Simulation summary

| compound | space group | system | method | remark | result |
|---|---|---|---|---|---|
| Si2C3 | C2/m | - | GFN1-xTB (tight binding) | - | electron effective mass m* 0.77 m_e |
| HfZr2S6 | C2/m, No. 12 | - | rev-vdW-DF2 | doubtful | electron effective mass m* 0.60 m_e |
| Sn4PbMgSe6 | C2/m, No. 12 | - | MACE-MPA-0 (machine-learned potential) | - | lowest zone-center optical phonon frequency (negative if imaginary) 35.53 cm^-1 |
| W2Ru5Co | Amm2 | - | HSE06 | - | electronic DOS in a window of about ±0.2 eV centered on the Fermi energy 0.541 states/eV per atom; shear modulus (VRH average) 192.2 GPa; isotropic Young's modulus in the Voigt–Reuss–Hill (VRH) scheme 486.3 GPa; VRH Poisson's ratio 0.265; vL (polycrystal) 6.460 km/s; shear sound speed (polycrystalline) 3.651 km/s |
| Ni7SiAs2 | I4/mmm, No. 139 | - | r2SCAN | - | formation energy from the elements -0.32 eV/atom |
| AgCo2AlTe4 | I-42m | - | LDA | not the ground state; doubtful | V/N 25.2 Å^3/atom |
| Nb2Ir2GaBi | I-42d, No. 122 | with the lattice vectors of Nb2Co2GaBi | vdW-DF2 | - | reciprocal of the direction-averaged inverse hole effective mass 0.421 m_e |
| C14H16N2O6 | P-1, No. 2 | - | rVV10 | - | lowest zone-center optical phonon frequency (negative if imaginary) 57.49 cm^-1 |